Computed values

compound  case  theory  remark  energy of the transition state less that on the clean surface, both relative to the gas [eV]
CH3OH* dissociation to CH2OH* and H* on the Ir(111) surface with 1.9 preadsorbed EtCp ligands per nm²  surface cell area 1.61 nm²  r²SCAN+rVV10//rev-vdW-DF2  the same calculation in rev-vdW-DF2 missed its lab check on clean surfaces' barriers; it binds differently on the clean surface; the clean surface's cell may differ in width  0.16
dissociation of SiH3N(CH3)2* into N(CH3)2* and SiH3* on the Si-terminated NbSi2(10-12) slab precovered by CH3 at 7.8 per nm²  surface cell area 1.53 nm²  RPBE//rev-vdW-DF2  the saddle has no imaginary mode on a rigid slab; the surface itself rearranges; the layer rearranges into a higher form than its reference, and a lower one may exist; may include a further rebuilding of the surface; it binds differently on the clean surface  3.05
*Co(CO)3(NO) decomposition to *Co(CO)2(NO) + *CO over the Si-terminated (111) facet of CoSi2 already covered by 8.1 Cl adatoms per nm²  surface cell area 1.12 nm²  rev-vdW-DF2  this method missed its lab check on clean surfaces' barriers; the surface itself rearranges; the clean surface's value is doubtful  1.12
SiH3N(CH3)2* dissociation to SiH2N(CH3)2* + H* on the (112) face of Si-terminated tetragonal MoSi2 carrying 4.0 N(CH3)2 per nm²  surface cell area 1.24 nm²  rev-vdW-DF2  this method missed its lab check on clean surfaces' barriers; the surface itself rearranges; it binds differently on the clean surface  1.75
the reaction BH3* → BH2* + H* on Mo(110) precovered with 2.3 acac per nm²  1.75 nm² cell, acac: acetylacetonate  RPBE//rev-vdW-DF2  the layer has a lower arrangement that the search missed; the barrier may be too high, as the path starts above the reactants' lowest state; the clean surface's cell may differ in width  0.33
surface reaction Rh(acac)(CO)2* → Rh(CH3C(O)CHC(CH2)O)(CO)2* + H* on the Rh(111) surface carrying 15.9 preadsorbed Zn per square nanometre  1.57 nm² cell, acac: acetylacetonate  rev-vdW-DF2  this method missed its lab check on clean surfaces' barriers; it binds differently on the clean surface  3.44
reaction Ru(C2H5)Cp(CO)2* → Ru(C2H5)Cp(CO)* + CO* on Ru(10-15) precovered with 1.8 (Cp) per nm²  surface cell area 1.69 nm²  r²SCAN+rVV10//rev-vdW-DF2  the same calculation in rev-vdW-DF2 missed its lab check on clean surfaces' barriers; it binds differently on the clean surface  0.19
the reaction TaI5* → TaI4* + I* on Al-terminated Al3Ta(110) precovered with 3.6 CH3CH(CH2)CH3 per nm²  1.4 nm² cell  rev-vdW-DF2  this method missed its lab check on clean surfaces' barriers; the layer rearranges into a higher form than its reference, and a lower one may exist; it binds differently on the clean surface  2.06
reaction Ru(dmbd)(CO)3* → Ru(CO)3* + dmbd* on Al-terminated RuAl(100) precovered with 1.2 dmbd per nm²  1.61 nm² cell, dmbd: 2,3-dimethylbutadiene  rev-vdW-DF2  this method missed its lab check on clean surfaces' barriers; it binds differently on the clean surface; the clean surface's value is doubtful  0.26
elementary step SiCl4(ads) → SiCl3(ads) + Cl(ads) on CH2CHCH2-precovered (2.9 nm⁻²) δ-Ni2Si(100) with Ni termination, indexed in the b < a < c setting  surface cell area 1.05 nm²  optB88-vdW//rev-vdW-DF2  the same calculation in rev-vdW-DF2 missed its lab check on clean surfaces' barriers; the layer rearranges into a higher form than its reference, and a lower one may exist; it binds differently on the clean surface; the clean surface's value is doubtful  0.90
reaction Ni(CH2CHCH2)(Cp)* → Ni(CH2CHCH2)* + (Cp)* on Si-terminated NiSi2(111) precovered with 5.2 CH3 per nm²  surface cell area 1.15 nm²  rev-vdW-DF2  this method missed its lab check on clean surfaces' barriers; DFT didn't follow the whole path; the clean surface's value is doubtful; it binds differently on the clean surface  1.29
reaction Cu(iPr-amd)* + H* → Cu* + HiPr-amd* on Al-terminated θ-CuAl2(001) precovered with 16.4 H per nm²  1.83 nm² cell, HiPr-amd: N,N'-diisopropylacetamidine, iPr-amd: N,N'-diisopropylacetamidinate  RPBE//rev-vdW-DF2  the barrier may be too high, as the path starts above the reactants' lowest state; the surface itself rearranges; the layer rearranges into a higher form than its reference, and a lower one may exist; may include a further rebuilding of the surface; the clean surface's value is doubtful; the barrier may be too low, as DFT didn't follow the whole path; the clean surface's cell may differ in width  1.42
reaction Ni(dmap)2* → Ni(dmap)* + dmap* on Ni/Si-terminated NiSi(111) precovered with 2.6 H per nm²  1.54 nm² cell, dmap: 1-dimethylamino-2-propoxide  r²SCAN+rVV10//rev-vdW-DF2  the same calculation in rev-vdW-DF2 missed its lab check on clean surfaces' barriers; the clean surface was searched harder than the layer  0.89
surface reaction N(CH3)2_ad → CH3NCH2_ad + H_ad on Si-terminated Mo3Si(110) in the presence of 14.8 coadsorbed N per nm²  surface cell area 1.35 nm²  RPBE//rev-vdW-DF2  the layer has a lower arrangement that the search missed; the surface itself rearranges; counts from the reactant's rearranged layer; may include a further rebuilding of the surface  -1.11
the reaction SiH3CH3* → SiH2CH3* + H* on Si-terminated MnP-type RhSi(011) (axes b < a < c) precovered with 10.1 F per nm²  1.58 nm² cell  r²SCAN+rVV10//rev-vdW-DF2  the same calculation in rev-vdW-DF2 missed its lab check on clean surfaces' barriers; the layer has a lower arrangement that the search missed; the surface itself rearranges; counts from the reactant's rearranged layer; may include a further rebuilding of the surface; the barrier may be too low, as DFT didn't follow the whole path; it binds differently on the clean surface  -0.25
reaction SiH3CH3* → CH3* + SiH3* on Si-terminated PtSi(011) (axes b < a < c) precovered with 17.7 Pt per nm²  surface cell area 1.58 nm²  RPBE//rev-vdW-DF2  only an estimate, as no saddle converged; it binds differently on the clean surface  -0.56
the reaction Co(CO)3(NO)* → Co(CO)2(NO)* + CO* on Al/Co-terminated CoAl(110) precovered with 2.2 CH3CH(CH2)CH3 per nm²  0.91 nm² cell  optB88-vdW//rev-vdW-DF2  the same calculation in rev-vdW-DF2 missed its lab check on clean surfaces' barriers; the saddle is mainly another motion than the bond's breaking; the clean surface's value is doubtful; it binds differently on the clean surface  -0.30
elementary step SiH2I2* → SiHI2* + H* on the Ir-precovered (19.1 per nm²) Si-terminated IrSi(011) surface, axes b < a < c  surface cell area 1.57 nm²  r²SCAN+rVV10//rev-vdW-DF2  the same calculation in rev-vdW-DF2 missed its lab check on clean surfaces' barriers; the saddle has no imaginary mode on a rigid slab; the surface itself rearranges; the clean surface's value is doubtful  -0.72
dissociation of adsorbed SiHCl3 into SiHCl2* and Cl* on the Ru/Si-terminated (110) surface of CsCl-type RuSi at a Cl precoverage of 7.2 nm⁻²  surface cell area 0.97 nm²  optB88-vdW//rev-vdW-DF2  the same calculation in rev-vdW-DF2 missed its lab check on clean surfaces' barriers; the surface itself rearranges; the layer rearranges into a higher form than its reference, and a lower one may exist; DFT didn't follow the whole path; it binds differently on the clean surface; the clean surface's value is doubtful  0.94
H2* dissociation to 2 H* on Al3Sc(111) (Al/Sc termination, 6.0 I/nm² precoverage)  surface cell area 1.16 nm²  r²SCAN+rVV10//rev-vdW-DF2  the same calculation in rev-vdW-DF2 missed its lab check on clean surfaces' barriers; it binds differently on the clean surface  0.16